PbSnZnSe3 (I4mm) by BLYP => calculated electronic band gap 0.00 eV
HfTi2SnS8 (P3m1) by PBEsol+DMFT => calculated electronic band gap 0.61 eV
ordered Cs0.5K0.5TlSe2 (I4) by r2SCANh => calculated electronic band gap 1.96 eV
Pb4SSe2Te (P-4m2) by DFT-PBEsol => calculated electronic band gap 0.35 eV